With DFT-LDA, we obtain for wurtzite AlN co-doped with Ca (8.33% of cation sites) and Si (8.33% of cation sites) ((0001) film, +1% epitaxial strain, one Al40Ca4Si4N48 SQS supercell) (remark: the same calculation in r2SCAN+rVV10 missed its lab check) an ε∞ perpendicular to c of 4.67 and an ε∞ parallel to c of 4.85.

With r²SCAN, we obtain for w-GaN with 18.8% Ti and 6.25% compensating vacancies on the cation sublattice (zero stress, one Ga36Ti9N48 special quasirandom structure (SQS)) (remark: the same calculation in r2SCAN+rVV10 missed its lab check) an ε∞ perpendicular to c of 5.76 and an ε∞ parallel to c of 6.00.

With r²SCAN+rVV10, we obtain for wurtzite AlN with Sc on 12.5% of the cation sites (stress-free, one quasi-random Al42Sc6N48 cell) (remark: this method missed its lab check) an ε∞ perpendicular to c of 4.49 and an ε∞ parallel to c of 4.70.

Calculations on wurtzite ZnO doped with 33.3% Mg on the cation sites ((0001) film, -3% epitaxial strain, one Zn32Mg16O48 SQS supercell) with DFT-LDA (remark: the same calculation in r2SCAN+rVV10 missed its lab check) yield an ε∞ perpendicular to c of 3.98 and an ε∞ parallel to c of 4.14.